Computed values

At the PET-MAD corrected by r2SCAN, by heating in classical dynamics level, NaTaN2 in R3 (temperature: 1200) shows a temperature of its mean structure's first change of symmetry in dynamics under a potential corrected by DFT of 788 K.